[PBE0@PBE] (110) ZrGeTe4 surface in Cmc21, film thickness 11.6 Å: electron affinity (EA) = 3.73 eV
[LDA] (111) vacancy-ordered double perovskite Cs2SnCl6 surface in Fm-3m, film thickness 11.9 Å: electron affinity (EA) = 4.28 eV